Simulation summary

compound & space group & theory & remark & result \\
\hline
cubic Cu$_3$Au(111) on top of rhombohedral Al$_2$O$_3$(01$\bar{1}$2) & - & r²SCAN+rVV10 with HSE06 band edges & this method failed a lab check: a barrier's change between two metals on one substrate & electron barrier 3.99 eV; hole barrier 4.21 eV \\
B2AsP & I-42d & HSE06 with spin-orbit coupling where it matters, at 300 K & - & density-of-states mass of the holes in HSE06 0.61 mₑ \\
palmierite-type Ba$_3$V$_2$O$_8$(0001) on fluorite CaF$_2$(111) & - & r²SCAN+rVV10 & - & work of separation 0.363 J/m²; shortest distance across 2.46 Å; interface dipole -1.50 eV \\
BiScO3/LaScO3 on BiScO3(001) & - & a dielectric-dependent hybrid + SOC & this method failed a lab check: barrier for electrons & electron barrier from the first layer into the second 1.82 eV \\
monoclinic Pt$_5$Se$_4$(001) on top of cubic AlAs(110) & - & r²SCAN+rVV10 with HSE06 band edges & this method failed a lab check: a barrier's change between two metals on one substrate & electron barrier 1.08 eV; hole barrier 0.898 eV \\
MgCl2 on ZrS2 & - & r²SCAN+rVV10 with HSE06 band edges & - & electron barrier from the lower sheet into the upper 3.28 eV \\
SrGa$_2$As$_2$O$_7$ & R32, #155 & r2SCAN & - & formation energy -2.0 eV/atom \\
film of Ir(001) on Al$_2$O$_3$(100) (β-gallia type) & - & r²SCAN+rVV10 & - & spacing 2.37 Å \\